At the r2SCAN+D3(BJ) level, a (112̄0)-oriented surface of VZnLa₂O₆ (space group R3̄, No. 148) (slab thickness = 8.4 Å) shows a magnetic moment of 0.10 μB/atom.